Computed values

crystal, symmetry, functional, result, experiment
AuSc6S4, #63, DFT-r2SCAN, elastic stiffness C44 43.4 GPa; elastic stiffness C55 56.3 GPa; elastic stiffness C66 81.0 GPa, -
BaGdAuS3, Cmcm, DFT-r2SCAN, closest Au–S contact distance 2.47 Å; closest Gd–S contact distance 2.80 Å; closest Ba–S contact distance 3.12 Å, -
PbPuV2O8, #12, DFT-r2SCAN, E_f -2.60 eV atom⁻¹, -
Sc7Ru2Te2, #44, DFT-r2SCAN, elastic stiffness C11 135 GPa; elastic stiffness C12 55.7 GPa; elastic stiffness C13 65.6 GPa; elastic stiffness C22 118 GPa; elastic stiffness C23 57.5 GPa; elastic stiffness C33 116 GPa, -
TlF3, #204, DFT-r2SCAN, energy above the hull (EAH) 51 meV per atom; cohesion energy 3.13 eV atom⁻¹; theoretical density 6.20 g/cm^3; E_form (SOC) -1.921 eV atom⁻¹, "TlF3 (Pnma): density = 8.65 g/cm³ (298 K); TlF3 (orthorhombic, Pnma): formation enthalpy = -573 kJ/mol, or -1.48 eV/atom"
Ag2ZrBr6, R-3, r2SCAN+rVV10, energy spacing of the two uppermost valence bands 0.00 eV, -
Li3AmP2, #164, DFT-r2SCAN, D(E_F) 0.51 per eV per atom, -
NbPd5Pt6, Immm, DFT-r2SCAN, imaginary part of the interband dielectric function at 0.5 eV 148; imaginary part of the interband dielectric function at 0.75 eV 93; imaginary part of the interband dielectric function at 1 eV 63; imaginary part of the interband dielectric function at 1.25 eV 46; imaginary part of the interband dielectric function at 1.5 eV 42; imaginary part of the interband dielectric function at 2 eV 30, -
alpha-UB2C, -, DFT-r2SCAN, total DOS at the Fermi energy calculated with SOC 0.53 per eV per atom, -
WMo2PtN, #123, DFT-r2SCAN, imaginary part of the interband dielectric function at 0.5 eV 112; imaginary part of the interband dielectric function at 0.75 eV 64; imaginary part of the interband dielectric function at 1 eV 45; imaginary part of the interband dielectric function at 1.25 eV 37; imaginary part of the interband dielectric function at 1.5 eV 33; imaginary part of the interband dielectric function at 2 eV 19, -
Na2CaVO(PO4)2, #62, r2SCAN+U, electric field gradient V_zz at Na -1.04 ×10²¹ V/m²; quadrupole asymmetry parameter for sodium 0.48; Na NQCC (absolute value) 2.61 MHz; highest Na NQR frequency 1.35 MHz; electric field gradient V_zz at Ca -3.41 ×10²¹ V/m²; quadrupole asymmetry parameter for calcium 0.63, -
CoHfF6, #148, r2SCAN+U, magnitude of m_s(Co) with SOC 2.66 μ_B, -
La8S11, #63, r2SCAN+rVV10, occupation n_5d per La atom 1.8; occupation n_4f per La atom 0.2; mean energy of the filled lanthanum 4f states measured from the Fermi level -3.42 eV; occupation n_3p per S atom 4.6; mean energy of the filled sulfur 3p states measured from the Fermi level -4.02 eV, -
Na3LiTi2O6, C2/m, DFT-HSE06, computed direct gap E_g^dir 4.95 eV; computed band gap including spin-orbit coupling 4.83 eV, -
YNi4Zn, #216, DFT-r2SCAN, volume per atom 13.4 A^3/atom, -
YZrFe4Si4, #123, DFT-r2SCAN, Si–Si nearest-neighbor distance 2.31 Å; closest Fe–Si contact distance 2.37 Å; closest Zr–Si contact distance 2.90 Å; closest Y–Si contact distance 2.92 Å, -